Relaxed structures from a DFT study of Si substituting for Ru at the coincidence interface of RuAl(110) with Ti(0001)

They can include metastable forms and reference structures, such as a clean host or a free molecule. Learned potentials proposed many of the starting structures, and made any amorphous part.

A periodic cell (Al60Ru59SiTi72), relaxed in r2SCAN with the first 38 atoms held:
192
Lattice="8.9482 4.2182 0 -2.9827 12.6547 0 -0.1492 -0.9537 22.2344" pbc="T T T"
Ti 2.856 1.254 19.24
Ti 2.778 13.701 19.25
Ti -0.05 1.439 19.283
Ti -1.22 3.969 19.327
Ti 4.975 8.47 19.323
Ti 6.72 10.925 19.283
Ti 3.974 11.203 19.319
Ti 5.659 13.474 19.33
Ti 6.041 5.853 19.366
Ti 3.259 6.085 19.406
Ti 0.498 6.358 19.377
Ti 2.273 8.807 19.404
Ti -0.477 9.043 19.405
Ti 7.348 3.346 19.546
Ti 4.458 3.516 19.536
Ti 1.592 3.727 19.467
Ti 1.17 11.446 19.471
Ti -1.696 11.624 19.53
Ru 5.856 7.551 21.419
Ru 5.816 11.782 21.43
Ru -0.094 3.385 21.458
Ru 2.894 3.369 21.535
Ru -0.136 7.584 21.454
Ru 2.866 7.565 21.456
Ru -0.166 11.747 21.544
Ru 2.815 11.728 21.479
Ru -0.139 -0.886 21.566
Ru 5.859 3.344 21.566
Al 1.38 1.241 21.705
Al 4.337 1.221 21.696
Al -1.605 5.46 21.748
Al 4.301 13.88 21.736
Al 4.407 5.44 21.793
Al 7.379 5.45 21.752
Al 1.424 5.458 21.792
Al -1.681 9.682 21.786
Al 1.304 9.677 21.804
Al 4.324 9.673 21.759
Ru 0.036 2.18 1.522
Ru 3.001 2.179 1.507
Al 1.523 4.288 1.515
Al 4.503 4.279 1.539
Al 7.467 4.281 1.545
Ru 0.024 6.396 1.539
Ru 6.009 6.399 1.548
Al -1.514 8.502 1.468
Al 1.518 8.505 1.486
Al 4.489 8.506 1.476
Al 7.514 8.508 1.463
Ru 5.983 10.608 1.531
Al -1.474 12.724 1.54
Al 1.498 12.72 1.52
Al 4.476 12.717 1.497
Ru 2.987 14.816 1.516
Ru 5.956 14.826 1.54
Ru 3.02 6.387 1.561
Ru -0.004 10.609 1.562
Ru 2.997 10.618 1.551
Ru -0.025 8.492 3.547
Ru 6.023 8.497 3.542
Ru 0.013 0.056 3.625
Al 4.484 2.166 3.65
Ru 0.03 4.279 3.618
Ru 3.002 4.289 3.641
Ru 5.976 4.274 3.639
Ru 3 8.495 3.6
Ru 0.018 12.708 3.635
Ru 2.991 12.697 3.633
Ru 5.964 12.706 3.615
Al 1.518 2.168 3.652
Al -1.474 6.385 3.671
Al 1.513 6.387 3.681
Al 4.495 6.386 3.679
Al 7.489 6.379 3.663
Al -1.496 10.605 3.673
Al 1.505 10.598 3.681
Al 4.484 10.599 3.676
Al 4.472 14.816 3.661
Al 4.621 8.492 5.541
Al 1.374 8.488 5.55
Al 1.529 4.291 5.737
Al 7.478 4.266 5.732
Al -1.461 8.488 5.707
Al 7.454 8.49 5.7
Al -1.5 12.707 5.727
Al 1.513 12.686 5.737
Al 4.465 12.686 5.732
Ru 0.015 2.17 5.756
Ru 2.997 2.165 5.76
Al 4.473 4.287 5.75
Ru 0.016 6.377 5.785
Ru 5.981 6.373 5.77
Ru 0.006 10.598 5.78
Ru 5.98 10.604 5.78
Ru 2.987 14.809 5.762
Ru 5.969 14.805 5.764
Ru 3 6.521 5.891
Ru 2.991 10.456 5.891
Si 3.001 8.486 7.519
Al 1.484 2.16 7.843
Ru -0.037 4.243 7.82
Ru 5.833 8.473 7.839
Ru -0.028 12.722 7.841
Ru 6.028 12.723 7.827
Ru -0.002 0.036 7.878
Al 4.479 2.151 7.851
Ru 5.999 4.231 7.865
Ru 2.995 4.277 7.899
Al 1.457 6.278 7.919
Al 4.539 6.269 7.917
Al -1.48 6.37 7.89
Al 7.444 6.359 7.865
Ru 0.156 8.483 7.869
Al -1.468 10.595 7.886
Al 1.441 10.681 7.922
Al 4.544 10.683 7.912
Ru 2.985 12.68 7.872
Al 4.491 14.792 7.861
Al 1.465 4.196 9.838
Al -1.493 8.456 9.843
Al 7.484 8.458 9.813
Al 1.392 12.733 9.846
Al 4.498 12.723 9.822
Al 4.565 4.204 9.895
Al 7.449 4.245 9.931
Al 4.475 8.449 9.906
Al 1.559 8.453 9.944
Al -1.512 12.688 9.896
Ru 0 2.146 10.066
Ru 2.968 2.158 10.061
Ru 5.967 6.402 10.113
Ru 2.973 14.757 10.074
Ru 5.964 14.776 10.126
Ru 0.04 6.352 10.164
Ru 0.01 10.55 10.17
Ru 5.94 10.55 10.152
Ru 2.97 10.681 10.241
Ru 3.002 6.241 10.293
Ti 4.408 2.061 12.087
Ti 1.518 2.221 12.1
Ti 7.593 6.596 12.118
Ti 4.318 14.523 12.129
Ti 3.082 4.592 12.248
Ti 0.257 4.78 12.246
Ti 6.419 9.199 12.221
Ti -1.79 10.063 12.231
Ti 5.47 11.923 12.243
Ti 2.697 12.157 12.182
Ti 4.775 6.826 12.304
Ti -0.755 7.374 12.296
Ti 3.707 9.484 12.31
Ti 0.986 9.831 12.329
Ti -0.13 12.385 12.301
Ti -0.038 -0.087 12.367
Ti 6.008 4.338 12.383
Ti 1.97 7.093 12.418
Ti 2.906 1.328 14.525
Ti 0.085 1.552 14.54
Ti 5.589 13.513 14.528
Ti 2.769 13.755 14.504
Ti 7.398 3.396 14.643
Ti 4.527 3.637 14.616
Ti 1.717 3.861 14.599
Ti -1.108 4.05 14.571
Ti 6.231 5.968 14.596
Ti 5.04 8.504 14.623
Ti -0.562 8.997 14.58
Ti 6.709 10.861 14.572
Ti 3.909 11.145 14.573
Ti 1.139 11.405 14.612
Ti -1.665 11.606 14.627
Ti 3.402 6.161 14.654
Ti 0.551 6.389 14.656
Ti 2.244 8.752 14.657
Ti 4.348 1.979 16.972
Ti 1.48 2.204 16.989
Ti 7.597 6.63 17.004
Ti 4.809 6.879 17.046
Ti -0.776 7.41 17.021
Ti 6.495 9.27 17.016
Ti 3.693 9.531 17.015
Ti 0.891 9.762 17.044
Ti -1.907 9.968 17.036
Ti 5.346 11.866 16.979
Ti 2.525 12.075 17.012
Ti 4.216 14.405 17
Ti -0.123 -0.173 17.089
Ti 5.979 4.266 17.114
Ti 3.155 4.506 17.107
Ti 0.352 4.773 17.072
Ti 2.019 7.146 17.081
Ti -0.286 12.273 17.068

A periodic cell (Al60Ru59SiTi72), relaxed in r2SCAN with the first 38 atoms held:
192
Lattice="8.9482 4.2182 0 -2.9827 12.6547 0 -0.1492 -0.9537 22.2344" pbc="T T T"
Ti 2.856 1.254 19.24
Ti 2.778 13.701 19.25
Ti -0.05 1.439 19.283
Ti -1.22 3.969 19.327
Ti 4.975 8.47 19.323
Ti 6.72 10.925 19.283
Ti 3.974 11.203 19.319
Ti 5.659 13.474 19.33
Ti 6.041 5.853 19.366
Ti 3.259 6.085 19.406
Ti 0.498 6.358 19.377
Ti 2.273 8.807 19.404
Ti -0.477 9.043 19.405
Ti 7.348 3.346 19.546
Ti 4.458 3.516 19.536
Ti 1.592 3.727 19.467
Ti 1.17 11.446 19.471
Ti -1.696 11.624 19.53
Ru 5.856 7.551 21.419
Ru 5.816 11.782 21.43
Ru -0.094 3.385 21.458
Ru 2.894 3.369 21.535
Ru -0.136 7.584 21.454
Ru 2.866 7.565 21.456
Ru -0.166 11.747 21.544
Ru 2.815 11.728 21.479
Ru -0.139 -0.886 21.566
Ru 5.859 3.344 21.566
Al 1.38 1.241 21.705
Al 4.337 1.221 21.696
Al -1.605 5.46 21.748
Al 4.301 13.88 21.736
Al 4.407 5.44 21.793
Al 7.379 5.45 21.752
Al 1.424 5.458 21.792
Al -1.681 9.682 21.786
Al 1.304 9.677 21.804
Al 4.324 9.673 21.759
Ru 0.04 2.198 1.523
Ru 3.006 2.199 1.505
Al 1.518 4.303 1.513
Al 4.516 4.302 1.537
Al 7.48 4.304 1.549
Ru 0.029 6.411 1.539
Ru 6.013 6.422 1.548
Al -1.492 8.516 1.478
Al 1.541 8.518 1.474
Al 4.512 8.521 1.498
Al 7.497 8.522 1.495
Ru 5.991 10.62 1.532
Al -1.479 12.74 1.542
Al 1.481 12.735 1.488
Al 4.496 12.733 1.476
Ru 2.991 14.839 1.514
Ru 5.964 14.847 1.541
Ru 3.028 6.408 1.559
Ru 0 10.624 1.563
Ru 3.005 10.629 1.551
Ru 0.059 8.519 3.546
Ru 0.023 0.074 3.647
Al 4.494 2.202 3.649
Ru 0.028 4.31 3.624
Ru 3.014 4.306 3.62
Ru 5.999 4.305 3.64
Ru 3.022 8.526 3.615
Ru 6.002 8.542 3.625
Ru 0.015 12.739 3.627
Ru 2.971 12.739 3.55
Ru 5.987 12.738 3.6
Al 1.521 2.196 3.652
Al -1.466 6.418 3.673
Al 1.527 6.41 3.669
Al 4.519 6.42 3.672
Al 7.497 6.418 3.663
Al -1.483 10.63 3.684
Al 1.513 10.631 3.68
Al 4.507 10.634 3.678
Al 4.493 14.849 3.666
Al -1.336 8.53 5.549
Al 4.373 12.747 5.546
Al 1.544 4.314 5.722
Al 4.497 4.319 5.73
Al 1.497 8.533 5.706
Al 4.526 8.553 5.729
Al 7.48 8.552 5.732
Al -1.484 12.731 5.74
Al 1.537 12.749 5.704
Ru 0.032 2.203 5.762
Ru 3.015 2.2 5.754
Al 7.501 4.298 5.752
Ru 0.036 6.42 5.777
Ru 3.02 6.436 5.765
Ru 6.003 6.433 5.766
Ru 0.023 10.642 5.785
Ru 3.01 10.634 5.784
Ru 3.012 14.867 5.768
Ru 5.999 10.779 5.89
Ru 5.989 14.718 5.889
Si 5.994 12.748 7.521
Al 1.548 2.203 7.841
Ru 0.075 4.295 7.838
Ru 2.957 8.509 7.823
Ru 0.082 12.773 7.823
Ru 3.151 12.761 7.839
Ru 0.035 0.086 7.898
Al 4.531 2.224 7.862
Ru 3.031 4.329 7.875
Ru 5.979 4.351 7.864
Al -1.398 6.331 7.918
Al 1.509 6.421 7.889
Al 4.5 6.442 7.869
Al 7.496 6.431 7.852
Ru -0.123 8.534 7.866
Ru 6.005 8.553 7.869
Al 4.445 10.548 7.912
Al 1.516 10.641 7.894
Al -1.415 10.739 7.925
Al 4.455 14.963 7.915
Al 1.521 8.539 9.842
Al 4.489 8.5 9.816
Al 7.602 8.496 9.843
Al -1.415 12.82 9.84
Al 1.506 12.769 9.821
Al 1.56 4.327 9.893
Al 4.532 4.339 9.929
Al 7.415 4.381 9.89
Al -1.527 8.545 9.941
Al 4.496 12.763 9.905
Ru 0.06 2.212 10.056
Ru 3.028 2.226 10.061
Ru 3.028 6.459 10.137
Ru 6.02 6.486 10.084
Ru 3.027 14.839 10.108
Ru 0.03 6.451 10.16
Ru 6.013 10.535 10.226
Ru -0.005 10.649 10.176
Ru 3.026 10.649 10.15
Ru 5.983 14.998 10.319
Ti 4.395 2.003 12.102
Ti 1.509 2.179 12.084
Ti 7.565 6.555 12.096
Ti -0.034 -0.178 12.235
Ti 4.689 6.737 12.165
Ti 6.306 9.134 12.171
Ti 3.562 9.379 12.231
Ti 2.592 12.094 12.23
Ti -0.192 12.312 12.245
Ti 0.209 4.704 12.307
Ti 1.885 6.981 12.286
Ti -0.867 7.224 12.345
Ti 0.86 9.687 12.287
Ti 5.365 11.823 12.303
Ti 4.242 14.406 12.27
Ti 6.016 4.263 12.378
Ti 3.097 4.481 12.373
Ti -1.862 9.939 12.382
Ti 2.878 1.27 14.508
Ti 0.032 1.476 14.519
Ti 2.698 13.675 14.531
Ti 7.403 3.364 14.639
Ti 4.532 3.56 14.631
Ti 1.661 3.772 14.613
Ti -1.168 4.008 14.575
Ti 6.148 5.925 14.568
Ti 3.346 6.129 14.611
Ti 0.548 6.326 14.647
Ti 4.98 8.448 14.581
Ti 2.187 8.671 14.622
Ti -0.589 8.913 14.629
Ti 6.659 10.777 14.604
Ti 3.849 11.057 14.571
Ti 1.057 11.3 14.593
Ti -1.735 11.582 14.649
Ti 5.536 13.406 14.591
Ti 4.322 1.959 16.989
Ti 1.458 2.165 16.985
Ti 7.582 6.6 16.984
Ti 4.788 6.854 17.019
Ti -0.797 7.373 17.027
Ti 6.465 9.233 17.015
Ti 3.672 9.494 17.005
Ti 0.885 9.731 17.045
Ti 5.325 11.834 16.99
Ti 2.509 12.045 17.014
Ti 4.201 14.393 17.019
Ti -0.137 -0.192 17.09
Ti 5.97 4.246 17.115
Ti 3.14 4.488 17.113
Ti 0.33 4.745 17.081
Ti 2 7.12 17.065
Ti -1.915 9.947 17.052
Ti -0.292 12.251 17.061

A periodic cell (Al60Ru59SiTi72), relaxed in r2SCAN with the first 38 atoms held:
192
Lattice="8.9482 4.2182 0 -2.9827 12.6547 0 -0.1492 -0.9537 22.2344" pbc="T T T"
Ti 2.856 1.254 19.24
Ti 2.778 13.701 19.25
Ti -0.05 1.439 19.283
Ti -1.22 3.969 19.327
Ti 4.975 8.47 19.323
Ti 6.72 10.925 19.283
Ti 3.974 11.203 19.319
Ti 5.659 13.474 19.33
Ti 6.041 5.853 19.366
Ti 3.259 6.085 19.406
Ti 0.498 6.358 19.377
Ti 2.273 8.807 19.404
Ti -0.477 9.043 19.405
Ti 7.348 3.346 19.546
Ti 4.458 3.516 19.536
Ti 1.592 3.727 19.467
Ti 1.17 11.446 19.471
Ti -1.696 11.624 19.53
Ru 5.856 7.551 21.419
Ru 5.816 11.782 21.43
Ru -0.094 3.385 21.458
Ru 2.894 3.369 21.535
Ru -0.136 7.584 21.454
Ru 2.866 7.565 21.456
Ru -0.166 11.747 21.544
Ru 2.815 11.728 21.479
Ru -0.139 -0.886 21.566
Ru 5.859 3.344 21.566
Al 1.38 1.241 21.705
Al 4.337 1.221 21.696
Al -1.605 5.46 21.748
Al 4.301 13.88 21.736
Al 4.407 5.44 21.793
Al 7.379 5.45 21.752
Al 1.424 5.458 21.792
Al -1.681 9.682 21.786
Al 1.304 9.677 21.804
Al 4.324 9.673 21.759
Ru 0.037 2.197 1.522
Ru 3.005 2.192 1.505
Al 1.523 4.3 1.517
Al 4.503 4.292 1.541
Al 7.456 4.292 1.521
Ru 0.026 6.409 1.543
Ru 6.009 6.415 1.548
Al -1.481 8.507 1.502
Al 1.511 8.509 1.509
Al 4.498 8.512 1.497
Al 7.502 8.52 1.492
Ru 5.991 10.613 1.533
Al -1.471 12.732 1.526
Al 1.494 12.725 1.502
Al 4.507 12.722 1.466
Ru 2.988 14.826 1.514
Ru 5.964 14.83 1.539
Ru 3.023 6.4 1.562
Ru 0.001 10.608 1.563
Ru 3.002 10.616 1.552
Ru -0.015 0.073 3.571
Ru 0.034 4.294 3.624
Ru 3.009 4.281 3.643
Ru 5.981 4.291 3.635
Ru 0.017 8.52 3.635
Ru 3 8.512 3.622
Ru 5.996 8.514 3.605
Ru 0.018 12.725 3.618
Ru 3.038 12.719 3.555
Ru 5.991 12.721 3.618
Al 1.524 2.183 3.655
Al 4.49 2.18 3.653
Al -1.46 6.403 3.67
Al 1.516 6.403 3.675
Al 4.503 6.402 3.675
Al 7.486 6.409 3.662
Al -1.481 10.618 3.683
Al 1.502 10.617 3.683
Al 4.504 10.608 3.672
Al 4.487 14.834 3.66
Al -1.599 12.729 5.566
Al 1.629 12.73 5.553
Al 1.54 4.282 5.739
Al 7.492 4.29 5.733
Al -1.46 8.526 5.743
Al 1.491 8.528 5.74
Al 4.513 8.51 5.71
Al 7.485 8.516 5.712
Al 4.475 12.722 5.709
Ru 0.027 2.187 5.763
Al 4.497 4.283 5.751
Ru 0.031 6.41 5.781
Ru 3.007 6.403 5.776
Ru 5.992 6.399 5.765
Ru 3 10.609 5.78
Ru 5.995 10.627 5.773
Ru 3.006 14.84 5.763
Ru 5.982 14.826 5.778
Ru 3.009 2.066 5.862
Ru 0.015 10.749 5.896
Si 0 12.768 7.543
Ru 0.032 4.333 7.844
Ru 3.024 8.467 7.836
Ru 6.007 8.505 7.831
Ru 2.841 12.717 7.837
Ru 5.922 12.693 7.845
Ru 0.168 0.06 7.873
Al 1.456 2.288 7.857
Al 4.57 2.293 7.861
Ru 3.035 4.292 7.898
Ru 6.059 4.316 7.883
Al -1.478 6.407 7.896
Al 1.529 6.398 7.903
Al 4.528 6.383 7.882
Al 7.514 6.407 7.856
Ru 0.008 8.51 7.9
Al -1.54 10.508 7.92
Al 1.551 10.511 7.92
Al 4.468 10.596 7.883
Al 4.49 14.83 7.868
Al 4.543 8.476 9.832
Al 7.546 8.492 9.844
Al 4.392 12.711 9.818
Al 1.541 4.292 9.881
Al 4.552 4.294 9.918
Al 7.502 4.266 9.918
Al -1.556 8.45 9.879
Al 1.58 8.46 9.877
Al 1.402 12.699 9.875
Ru 2.988 2.145 10.032
Al -1.509 12.684 9.958
Ru 0.058 2.179 10.053
Ru 6.047 6.427 10.099
Ru 2.956 14.795 10.065
Ru 5.952 14.768 10.134
Ru 0.034 6.402 10.202
Ru 3.056 6.4 10.175
Ru -0.007 10.534 10.234
Ru 2.967 10.616 10.156
Ru 5.955 10.568 10.168
Ti 4.408 2.033 12.088
Ti 1.512 2.194 12.079
Ti 7.575 6.58 12.111
Ti 4.716 6.757 12.196
Ti 6.359 9.157 12.217
Ti 3.627 9.407 12.238
Ti 5.404 11.878 12.227
Ti 2.64 12.135 12.234
Ti 4.283 14.482 12.153
Ti 3.094 4.514 12.348
Ti 0.227 4.727 12.285
Ti 1.914 7.011 12.336
Ti -0.838 7.277 12.348
Ti 0.922 9.756 12.274
Ti -1.847 10.039 12.282
Ti -0.153 12.358 12.295
Ti -0.052 -0.103 12.379
Ti 6.006 4.296 12.384
Ti 2.891 1.305 14.51
Ti 0.056 1.533 14.533
Ti 5.548 13.458 14.533
Ti 2.733 13.722 14.501
Ti 7.384 3.373 14.65
Ti 4.525 3.6 14.637
Ti 1.682 3.816 14.613
Ti -1.146 4.043 14.585
Ti 6.185 5.947 14.571
Ti 3.368 6.147 14.621
Ti 5.001 8.463 14.595
Ti 2.205 8.706 14.628
Ti -0.588 8.969 14.585
Ti 6.661 10.821 14.597
Ti 3.884 11.087 14.558
Ti 1.089 11.338 14.605
Ti -1.705 11.594 14.65
Ti 0.552 6.356 14.656
Ti 4.335 1.966 16.979
Ti 1.471 2.183 16.987
Ti 7.586 6.617 16.992
Ti 4.799 6.863 17.027
Ti -0.788 7.391 17.022
Ti 6.473 9.253 17.019
Ti 3.676 9.51 17.003
Ti 0.88 9.739 17.037
Ti -1.917 9.95 17.036
Ti 5.329 11.851 16.977
Ti 2.513 12.054 17.012
Ti 4.208 14.395 17.002
Ti -0.133 -0.186 17.099
Ti 5.975 4.256 17.116
Ti 3.145 4.497 17.117
Ti 0.337 4.758 17.079
Ti 2.01 7.133 17.071
Ti -0.291 12.259 17.067

A periodic cell (Al60Ru59SiTi72), relaxed in r2SCAN with the first 38 atoms held:
192
Lattice="8.9482 4.2182 0 -2.9827 12.6547 0 -0.1492 -0.9537 22.2344" pbc="T T T"
Ti 2.856 1.254 19.24
Ti 2.778 13.701 19.25
Ti -0.05 1.439 19.283
Ti -1.22 3.969 19.327
Ti 4.975 8.47 19.323
Ti 6.72 10.925 19.283
Ti 3.974 11.203 19.319
Ti 5.659 13.474 19.33
Ti 6.041 5.853 19.366
Ti 3.259 6.085 19.406
Ti 0.498 6.358 19.377
Ti 2.273 8.807 19.404
Ti -0.477 9.043 19.405
Ti 7.348 3.346 19.546
Ti 4.458 3.516 19.536
Ti 1.592 3.727 19.467
Ti 1.17 11.446 19.471
Ti -1.696 11.624 19.53
Ru 5.856 7.551 21.419
Ru 5.816 11.782 21.43
Ru -0.094 3.385 21.458
Ru 2.894 3.369 21.535
Ru -0.136 7.584 21.454
Ru 2.866 7.565 21.456
Ru -0.166 11.747 21.544
Ru 2.815 11.728 21.479
Ru -0.139 -0.886 21.566
Ru 5.859 3.344 21.566
Al 1.38 1.241 21.705
Al 4.337 1.221 21.696
Al -1.605 5.46 21.748
Al 4.301 13.88 21.736
Al 4.407 5.44 21.793
Al 7.379 5.45 21.752
Al 1.424 5.458 21.792
Al -1.681 9.682 21.786
Al 1.304 9.677 21.804
Al 4.324 9.673 21.759
Ru 0.037 2.191 1.522
Ru 3.007 2.177 1.505
Al 1.547 4.294 1.487
Al 4.508 4.289 1.54
Al 7.479 4.286 1.549
Ru 0.023 6.4 1.538
Ru 6.011 6.4 1.548
Al -1.488 8.508 1.501
Al 1.485 8.512 1.477
Al 4.516 8.515 1.479
Al 7.482 8.515 1.476
Ru 5.988 10.626 1.532
Al -1.488 12.726 1.54
Al 1.51 12.726 1.518
Al 4.48 12.725 1.499
Ru 2.989 14.83 1.517
Ru 5.961 14.822 1.543
Ru 3.025 6.405 1.561
Ru -0.003 10.62 1.563
Ru 2.999 10.619 1.553
Ru 2.971 8.512 3.549
Ru 0.012 0.07 3.639
Al 1.525 2.175 3.65
Ru 0.063 4.291 3.553
Ru 3.016 4.291 3.63
Ru 5.988 4.3 3.649
Ru 0.006 8.506 3.617
Ru 5.994 8.515 3.602
Ru 0.015 12.722 3.621
Ru 3.006 12.721 3.628
Ru 5.979 12.708 3.631
Al 4.496 2.18 3.651
Al -1.47 6.398 3.676
Al 1.514 6.402 3.673
Al 4.511 6.403 3.681
Al 7.485 6.401 3.667
Al -1.491 10.611 3.676
Al 1.499 10.62 3.676
Al 4.501 10.614 3.677
Al 4.483 14.832 3.664
Al 7.616 8.511 5.549
Al 4.376 8.51 5.553
Al 1.507 4.295 5.716
Al -1.487 8.49 5.74
Al 1.526 8.514 5.706
Al -1.475 12.723 5.727
Al 1.489 12.727 5.713
Al 4.512 12.707 5.737
Ru 0.024 2.178 5.763
Ru 3.005 2.191 5.756
Al 4.509 4.308 5.754
Al 7.458 4.304 5.756
Ru 0.028 6.411 5.784
Ru 3.006 6.402 5.778
Ru 0.009 10.607 5.777
Ru 3.002 10.622 5.779
Ru 3.002 14.841 5.765
Ru 5.977 14.826 5.775
Ru 5.99 6.53 5.874
Ru 5.994 10.481 5.892
Si 6.019 8.479 7.527
Al 1.49 2.171 7.849
Ru -0.094 4.297 7.844
Ru 3.128 8.515 7.843
Ru -0.003 12.723 7.849
Ru 2.967 12.763 7.821
Ru 0.025 0.028 7.87
Al 4.468 2.201 7.854
Ru 2.955 4.276 7.866
Ru 5.974 4.304 7.915
Al 4.432 6.306 7.893
Al 7.547 6.295 7.875
Al 1.522 6.405 7.898
Al -1.396 6.499 7.922
Ru 0.078 8.538 7.854
Al -1.468 10.602 7.895
Al 1.527 10.633 7.89
Al 4.445 10.713 7.905
Ru 5.994 12.715 7.887
Al 4.484 14.837 7.877
Al 1.461 12.751 9.84
Al 4.383 12.76 9.829
Al 1.527 4.297 9.877
Al 4.462 4.291 9.92
Al 7.495 4.264 9.926
Al -1.418 8.532 9.877
Al 1.564 8.507 9.859
Al 4.605 8.515 9.854
Al 7.527 8.507 9.898
Al -1.523 12.72 9.893
Ru 0.015 2.193 10.059
Ru 2.966 2.177 10.062
Ru 6.025 6.432 10.086
Ru 3.06 6.455 10.134
Ru 3.02 10.606 10.146
Ru 2.955 14.839 10.09
Ru 0.025 6.392 10.184
Ru 0.034 10.643 10.197
Ru 5.979 10.673 10.198
Ru 5.963 14.765 10.157
Ti 4.395 2.04 12.094
Ti 1.509 2.195 12.093
Ti 7.573 6.574 12.134
Ti 4.711 6.762 12.198
Ti 3.64 9.423 12.235
Ti 5.423 11.873 12.182
Ti 2.639 12.133 12.225
Ti 4.292 14.488 12.151
Ti 0.225 4.726 12.303
Ti 1.926 7.017 12.312
Ti 6.372 9.145 12.255
Ti 0.934 9.756 12.296
Ti -1.823 10.045 12.288
Ti -0.148 12.362 12.273
Ti -0.039 -0.104 12.361
Ti 5.991 4.31 12.361
Ti 3.086 4.512 12.37
Ti -0.802 7.298 12.358
Ti 2.897 1.304 14.517
Ti 0.061 1.526 14.542
Ti 3.897 11.097 14.545
Ti 5.561 13.458 14.534
Ti 2.741 13.718 14.506
Ti 7.389 3.383 14.634
Ti 4.54 3.602 14.638
Ti 1.683 3.808 14.626
Ti -1.139 4.045 14.598
Ti 6.179 5.946 14.563
Ti 3.363 6.151 14.623
Ti 0.562 6.358 14.646
Ti 5.004 8.459 14.602
Ti 2.21 8.705 14.618
Ti -0.576 8.979 14.602
Ti 6.664 10.827 14.59
Ti 1.102 11.343 14.607
Ti -1.699 11.598 14.644
Ti 4.336 1.967 16.98
Ti 1.472 2.183 16.995
Ti 7.586 6.621 16.995
Ti 4.8 6.865 17.027
Ti -0.788 7.391 17.021
Ti 6.475 9.259 17.025
Ti 3.677 9.514 16.998
Ti 0.886 9.743 17.042
Ti -1.916 9.954 17.039
Ti 5.332 11.855 16.969
Ti 2.519 12.06 17.011
Ti 4.208 14.4 16.997
Ti -0.131 -0.185 17.096
Ti 5.979 4.26 17.109
Ti 3.148 4.498 17.119
Ti 0.341 4.761 17.083
Ti 2.013 7.137 17.066
Ti -0.289 12.261 17.061
